First-principles data

- free-standing (111) slab of polar orthorhombic (Pca21) Hf0.5Zr0.5O2 with 6 cation layers, polar axis c, Hf and Zr in alternate planes, with 1 × (OH⁻ added on the positive face and H⁺ added on the negative face), doped with 2 La for Hf and 1 O vacancy per 45 Å² cell, dopants in the outermost cation layer at the polarization's negative face: LDA on r2SCAN+rVV10 geometries (remark: the same calculation in r2SCAN+rVV10 missed its lab check; the doped film is only metastable with the dopants in the middle) segregation energy from the film's middle (negative if favorable) -1.015 eV per La